Computed values

With r2SCAN+D3(BJ), we obtain for GaAl3P2As2 [Fmm2] (remark: doubtful: it includes the strain energy of another functional's geometry) an energy of mixing from Al2PAs and Ga2PAs in the P-4m2 structure of 2.292 meV/atom.